[r2SCAN-D4//PBE0-D3(BJ)] gaseous IrF5: energy of the quintet relative to the triplet = 2.6 kJ/mol, energy of the broken-symmetry singlet relative to the triplet = 23.1 kJ/mol